compound  system  theory  remark  quadrupole interaction constant eQV_zz/h for zirconium-91 [MHz]
monoclinic ZrO2  Sr-Ta pair (SrZr–TaZr), charge -2, spin 1/2, about C1 symmetry, nucleus: Zr with 7 O at 2.06 to 2.27 Å, 3.42 Å from the atom with the most spin  r2SCAN on HSE06 geometries  not checked against measurements  -23.0